DFT results

According to DFT (PBEsol), Fe2Pd6Cu (Fmmm) has a volume of 13.7 Å³ per atom.